calcium bismuth sulfide CaBi<sub>2</sub>S<sub>4</sub> (R-3m) / HSE06+D3 / calculated band gap E<sub>g</sub> 2.00 eV
intermetallic TaNiPt (Pmmn) / optB88-vdW / N(E) within ~0.4 eV of E<sub>F</sub> 0.634 states/eV per atom